formula & symmetry & case & functional & remark & result \\
\hline
orthorhombic Ga$_{4}$Al$_{2}$P$_{3}$N$_{3}$ & No. 21 & - & DFT (r2SCAN) & - & ε(0) 12 \\
Cu3Sn & P63/mmc & (0001) surface, 6.3 Å film & r2SCAN+SOC & doubtful: it includes the strain energy of another functional's geometry & E$_{surf}$ 1.1 J/m² \\
HfMoN2 & P-6m2 & neutral N vacancy, 36-atom cell & DFT (r2SCAN) & - & density of states within about 0.4 eV of the Fermi energy 0.417 states/eV per atom \\
rhombohedral Ag (11$\bar{2}$0) & No. 166 & 4.3 Å thin film & DFT (r2SCAN) & - & density of states within about 0.2 eV of the Fermi energy 0.252 states/eV per atom \\
rhombohedral YInCl$_{2}$ & No. 160 & two-dimensional structure, 1-layer slab & PET-MAD-S 1.6 (machine-learned potential) & doubtful: it includes the strain energy of another functional's geometry & E$_{form}$ -1.3 eV per atom \\
cubic W$_{3}$SiC$_{4}$ & No. 215 & - & DFT-PBEsol & - & calculated E$_{gap}$ 0.0 eV \\
orthorhombic BiSbS$_{2}$I$_{2}$ & No. 31 & two-dimensional structure, 2-layer stack & PBE+D3(BJ) & - & nearest-neighbor distance averaged over all atoms 2.765 angstrom; z$_{max}$ − z$_{min}$ of the atomic positions 15.32 angstrom; average spacing between adjacent layers 8.429 angstrom \\
orthorhombic YSc$_{2}$In$_{2}$N$_{5}$ (010) & No. 44 & 6.9 Å thin film & DFT-PBE & - & E$_{vac}$ − E$_{VBM}$ 3.7 eV \\